Computed values

Compound  System  Theory  Remark  Result
substitutional N at the O site in amorphous InGaZnO4  at an O site originally bonded to Ga at 1.88 Å, Zn at 2.06 Å, Ga at 2.15 Å, In at 2.18 Å, Fermi level at the conduction band minimum, against ½N2 and ½O2  HISS  a learned potential made the glass; not checked against measurements, and a related check on crystals missed; one site in one model; may include the glass's own relaxation; includes a lasting rearrangement of the glass  formation energy of the defect in the +1 charge state 6.25 eV
SiHCl2 adsorbed on Ru(0001)  -  RPBE//rev-vdW-DF2  the same calculation in rev-vdW-DF2 missed its lab check  ΔEf (vs. HCl(g), SiH4(g), H2(g)) -2.92 eV
F_O in amorphous In-Zn oxide (In:Zn = 1:1)  at an O site originally bonded to In at 2.08 Å, In at 2.09 Å, In at 2.26 Å, In at 2.33 Å, Fermi level at the conduction band minimum, against ½F2 and ½O2  DFT-HSE06  a learned potential made the glass; not checked against measurements; one site in one model  formation energy of the defect in the +1 charge state -1.63 eV
self-trapped holes (a peroxide at charge +2) in amorphous Ga2O3  on atoms within a few Å of an O site at the top of the valence band, originally bonded to Ga at 1.84 Å, Ga at 1.90 Å, Fermi level at the conduction band minimum, against the perfect film  HISS  a learned potential made the glass; not checked against measurements, and a related check on crystals missed; one site in one model; includes a lasting rearrangement of the glass  formation energy of the defect in the +2 charge state 5.72 eV